r2SCAN on r2SCAN+rVV10 geometries predicts that a surface Co atom (bonded to 9 Co, and to C of the adsorbate; 0.1 Å above the adsorbate-free surface's top heavy atom; one of 3 alike) beside the adsorbed product of the step InMe3 → InMe2* + Me* on Co(0001) (clean surface) (surface coverage 1.19 nm⁻²) (remark: the product may have lower forms) has a Bader charge of Co (ground state) of 0.11 e, a Bader charge of Co (with the core hole, counting its charge) of -0.01 e, a local spin moment of Co (ground state) of 1.81 μB and a local spin moment of Co (with the core hole) of 0.49 μB.